{"formula": "interfacial Ni in the Mo(110)/N-TaN(0001) coincidence interface (N-terminated TaN, WC structure type)", "case": "one solute per 1.05 nm² of interface, lattice-matched at 15:14 surface cells with a 0.4° twist, mismatch strain of 1.4% and -0.7% taken up by TaN", "xc": "PBEsol", "remark": "the same calculation in r2SCAN missed its lab check; an idealized interface, with no sites tried inside the TaN; the fracture surfaces are metastable", "Rice-Wang embrittlement energy per solute atom, signed negative for embrittlers and positive for cohesion enhancers, solute ending up on the Mo fracture surface [eV]": -0.81}
{"formula": "W on a Si site at the Σ5 (310)[001] symmetric tilt grain boundary of CaF2-type CoSi2", "case": "solute coverage of one atom per 0.89 nm²", "xc": "PBEsol", "remark": "not checked against measurements; the fracture surfaces are metastable", "Rice-Wang change in work of separation per solute atom, solute left in its as-cleaved position (negative if embrittling) [eV]": 0.92}
{"formula": "Al substituting for Mo at the coincidence interface of tetragonal MoSi2(110) with O-terminated α-quartz SiO2(0001)", "case": "one solute atom per 1.59 nm², matched at 9:7 surface cells, rotated by 19°, SiO2 strained by 4.4% and 4%", "xc": "RPBE", "remark": "the same calculation in r2SCAN missed its lab check; an idealized interface, with no sites tried inside the SiO2; the partner has distorted; the conductor would break within itself first; the fracture surfaces are metastable; the bare oxygen-rich face may have a lower form", "Rice-Wang change in work of separation per solute atom, solute on the MoSi2 fracture surface (negative if embrittling) [eV]": -0.37}
{"formula": "C impurity at the coincidence interface of (111)-oriented Cu and (110)-oriented Mo", "case": "1.11 nm² of interface per solute atom, supercell with 10:8 surface cells, rotation angle 5.3°, in-plane strains in Mo of 0.3% and -1.7%", "xc": "r2SCAN", "remark": "this method missed its lab check; an idealized interface, with no sites tried inside the Mo; the conductor would break within itself first", "Rice-Wang embrittlement energy per solute atom, signed negative for embrittlers and positive for cohesion enhancers, solute ending up on the Cu fracture surface [eV]": 1.67, "change in work of separation per unit area (solute on the Cu fracture surface) [J/m^2]": 0.24}
{"formula": "Ta on the Ti site at the (131) twin boundary in C54 TiSi2", "case": "Γ = 1/0.73 atoms/nm², orthorhombic axes labelled so that a < b < c", "xc": "r2SCAN", "remark": "not checked against measurements", "Δ(2γ_int) per solute atom in the Rice-Wang model, solute at its most stable site on either fracture surface (negative = embrittling) [eV]": -0.04, "ΔW_sep (solute at its lowest-energy fracture-surface site) [J/m^2]": -0.01, "energy to transfer the solute from a substitutional site in bulk TiSi2 to its most stable site on either fracture surface [eV]": 0.04}
{"formula": "Pd at the coincidence interface of Cu(111) with N-terminated wurtzite AlN(000-1)", "case": "one solute atom per 0.72 nm², matched at 13:9 surface cells, rotated by 13.9°, AlN strained by -2.2% and -2.2%", "xc": "r2SCAN", "remark": "this method missed its lab check; an idealized interface, with no sites tried inside the AlN; the cell's two interfaces act on each other across the thin layer; the fracture surfaces are metastable; the conductor would break within itself first; includes a transfer of charge that parted faces wouldn't have", "Rice-Wang change in work of separation per solute atom, solute on the AlN fracture surface (negative if embrittling) [eV]": 0.44, "areal change in work of separation caused by the solute (negative if embrittling), solute on the AlN fracture surface [J/m^2]": 0.10}
{"formula": "interstitial O at the Σ3 (112)[1-10] symmetric tilt grain boundary in L12 Al3Sc", "case": "solute coverage of one atom per 1.64 nm²", "xc": "RPBE", "remark": "not checked against measurements; the cut leaves faces that lie above the crystal's plain ones", "Δ(2γ_int) per solute atom in the Rice-Wang model, solute at its most stable site on either fracture surface (negative = embrittling) [eV]": -1.35}
{"formula": "Sb at the Σ17 (530)[001] symmetric tilt grain boundary in bcc Mo", "case": "one solute atom per 0.87 nm²", "xc": "PBEsol", "remark": "only its sign in r2SCAN was checked against measurements", "Rice-Wang change in work of separation per solute atom, solute left in its as-cleaved position (negative if embrittling) [eV]": -1.50}
{"formula": "Cu_W substitutional defect at the coincidence-site interface of tetragonal-phase WSi2(110) and N-terminated TiN(111)", "case": "one solute per 0.71 nm² of interface, lattice-matched at 4:9 surface cells with a 0.2° twist, mismatch strain of 1.2% and 0.4% taken up by TiN", "xc": "r2SCAN", "remark": "this method missed its lab check; an idealized interface, with no sites tried inside the TiN; the fracture surfaces are metastable", "Rice-Wang change in work of separation per solute atom, solute on the TiN fracture surface (negative if embrittling) [eV]": -1.02, "areal change in work of separation caused by the solute (negative if embrittling), solute on the TiN fracture surface [J/m^2]": -0.23}
{"formula": "Cu(111)/bcc Ta(110) CSL heterointerface containing Fe", "case": "0.78 nm² of interface per solute atom, supercell with 14:10 surface cells, rotation angle 10.2°, in-plane strains in Ta of 3.1% and -2.7%", "xc": "PBEsol", "remark": "the same calculation in r2SCAN missed its lab check; an idealized interface, with no sites tried inside the Ta; the conductor would break within itself first", "Rice-Wang embrittlement energy per solute atom, signed negative for embrittlers and positive for cohesion enhancers, solute ending up on the Cu fracture surface [eV]": 0.39}
{"formula": "interfacial Al in the Ir(111)/N-TaN(0001) coincidence interface (N-terminated TaN, WC structure type)", "case": "one solute per 1.02 nm² of interface, lattice-matched at 16:13 surface cells with a 13.9° twist, mismatch strain of 2.7% and 2.7% taken up by TaN", "xc": "PBEsol", "remark": "the same calculation in r2SCAN missed its lab check; an idealized interface, with no sites tried inside the TaN; the fracture surfaces are metastable", "Rice-Wang embrittlement energy per solute atom, signed negative for embrittlers and positive for cohesion enhancers, solute ending up on the Ir fracture surface [eV]": 0.10}
{"formula": "zirconium at the (11-21)[1-100] symmetric tilt grain boundary in hcp ruthenium", "case": "solute coverage of one atom per 0.84 nm²", "xc": "PBEsol", "remark": "only its sign in r2SCAN was checked against measurements", "Δ(2γ_int) per solute atom in the Rice-Wang model, solute at its most stable site on either fracture surface (negative = embrittling) [eV]": -1.57}
{"formula": "Ga at the Mo/TiN coincidence phase boundary, (110) plane of Mo against the N-terminated (111) plane of TiN", "case": "one solute per 0.98 nm² of interface, lattice-matched at 14:13 surface cells with a 0.8° twist, mismatch strain of 0.2% and -2.7% taken up by TiN", "xc": "RPBE", "remark": "the same calculation in r2SCAN missed its lab check; an idealized interface, with no sites tried inside the TiN; the fracture surfaces are metastable", "Rice-Wang change in work of separation per solute atom, solute on the TiN fracture surface (negative if embrittling) [eV]": -0.98}
{"formula": "Ti substituting for Si at the coincidence NiSi2–α-quartz interface (Si-terminated NiSi2(111), O-terminated SiO2(0001))", "case": "one solute per 0.88 nm² of interface, lattice-matched at 7:4 surface cells with a 19.1° twist, mismatch strain of 2.4% and 2.4% taken up by SiO2", "xc": "r2SCAN", "remark": "this method missed its lab check; an idealized interface, with no sites tried inside the SiO2; the partner has distorted; the conductor would break within itself first; the bare oxygen-rich face may have a lower form", "Rice-Wang change in work of separation per solute atom, solute on the NiSi2 fracture surface (negative if embrittling) [eV]": -0.35, "areal change in work of separation caused by the solute (negative if embrittling), solute on the NiSi2 fracture surface [J/m^2]": -0.06}
{"formula": "substitutional Co on the Cu sublattice at the Al-terminated θ-CuAl2(001)/TiN(001) coincidence interface", "case": "one solute per 0.72 nm² of interface, lattice-matched at 1:4 surface cells with a 0° twist, mismatch strain of 0.3% and 0.3% taken up by TiN", "xc": "PBEsol", "remark": "the same calculation in r2SCAN missed its lab check; an idealized interface, with no sites tried inside the TiN", "Rice-Wang change in work of separation per solute atom, solute on the TiN fracture surface (negative if embrittling) [eV]": 5.26}
{"formula": "Si-site Ru at the coincidence heterointerface of CoSi2(111) (Si termination) with TaN(0001) (WC prototype, Ta termination)", "case": "one solute per 0.86 nm² of interface, lattice-matched at 7:12 surface cells with a 10.9° twist, mismatch strain of -2.2% and -2.2% taken up by TaN", "xc": "RPBE", "remark": "the same calculation in r2SCAN missed its lab check; an idealized interface, with no sites tried inside the TaN; may depend strongly on the coverage; the conductor would break within itself first", "Rice-Wang change in work of separation per solute atom, solute on the CoSi2 fracture surface (negative if embrittling) [eV]": 0.26}
{"formula": "substitutional P on the Al site at the RuAl(110)/Ti(0001) coincidence interface", "case": "1.26 nm² of interface per solute atom, supercell with 10:18 surface cells, rotation angle 5.3°, in-plane strains in Ti of -2.2% and -4.2%", "xc": "RPBE", "remark": "the same calculation in r2SCAN missed its lab check; an idealized interface, with no sites tried inside the Ti; the conductor would break within itself first", "Rice-Wang change in work of separation per solute atom, solute on the RuAl fracture surface (negative if embrittling) [eV]": -0.49}
{"formula": "Ti substituting for Ru at the RuAl(110)/Ta-terminated WC-type TaN(0001) coincidence interface", "case": "one solute per 1.51 nm² of interface, lattice-matched at 6:10 surface cells with a 24.7° twist, mismatch strain of 1.6% and -0.5% taken up by TaN", "xc": "RPBE", "remark": "the same calculation in r2SCAN missed its lab check; an idealized interface, with no sites tried inside the TaN; the conductor would break within itself first", "Rice-Wang change in work of separation per solute atom, solute on the RuAl fracture surface (negative if embrittling) [eV]": -0.88}
{"formula": "Sn-for-Si substitution at the (211) twin boundary in C11b WSi2", "case": "solute coverage of one atom per 0.85 nm²", "xc": "r2SCAN", "remark": "not checked against measurements", "Δ(2γ_int) per solute atom in the Rice-Wang model, solute at its most stable site on either fracture surface (negative = embrittling) [eV]": -1.27, "ΔW_sep (solute at its lowest-energy fracture-surface site) [J/m^2]": -0.24, "energy to transfer the solute from a substitutional site in bulk WSi2 to its most stable site on either fracture surface [eV]": -2.42}
{"formula": "S_Si at the coincidence interface of tetragonal MoSi2(110) with TiN(001)", "case": "one solute per 1.06 nm² of interface, lattice-matched at 6:12 surface cells with a 1.7° twist, mismatch strain of 2.7% and -3.8% taken up by TiN", "xc": "PBEsol", "remark": "the same calculation in r2SCAN missed its lab check; an idealized interface, with no sites tried inside the TiN", "Rice-Wang change in work of separation per solute atom, solute on the TiN fracture surface (negative if embrittling) [eV]": 1.02}
{"formula": "W at the coincidence interface of Mo(110) with two sheets of graphene", "case": "one solute atom per 1.12 nm², matched at 16:22 surface cells, rotated by 6.2°, graphene strained by -0.1% and -2.6%", "xc": "RPBE+D4", "remark": "the same calculation in r2SCAN missed its lab check; an idealized interface, with no sites tried inside the graphene; its dispersion energy is unsure; its electronic state is unsure", "Rice-Wang embrittlement energy per solute atom, signed negative for embrittlers and positive for cohesion enhancers, solute ending up on the Mo fracture surface [eV]": 0.04}
{"formula": "Zr at the coincidence interface of Cu(111) with Ru(0001)", "case": "one solute atom per 0.72 nm², matched at 13:12 surface cells, rotated by 16.1°, Ru strained by -2.7% and -2.7%", "xc": "RPBE", "remark": "the same calculation in r2SCAN missed its lab check; an idealized interface, with no sites tried inside the Ru; the conductor would break within itself first", "Rice-Wang embrittlement energy per solute atom, signed negative for embrittlers and positive for cohesion enhancers, solute ending up on the Ru fracture surface [eV]": 0.13}
{"formula": "C at the Σ13 (431)[-111] symmetric tilt grain boundary in bcc W", "case": "one solute atom per 1.02 nm²", "xc": "r2SCAN", "remark": "only its sign was checked against measurements", "Rice-Wang change in work of separation per solute atom, solute left in its as-cleaved position (negative if embrittling) [eV]": 0.24, "W_sep(segregated) − W_sep(clean), as-cleaved solute position [J/m^2]": 0.04}
{"formula": "Al substituting for Co at the coincidence interface of Si-terminated CoSi2(111) with Si-terminated 3C-SiC(111)", "case": "one solute per 1.10 nm² of interface, lattice-matched at 9:13 surface cells with a 13.9° twist, mismatch strain of 1.5% and 1.5% taken up by SiC", "xc": "PBEsol", "remark": "the same calculation in r2SCAN missed its lab check; an idealized interface, with no sites tried inside the SiC; includes a transfer of charge that parted faces wouldn't have", "Rice-Wang change in work of separation per solute atom, solute on the SiC fracture surface (negative if embrittling) [eV]": -1.47}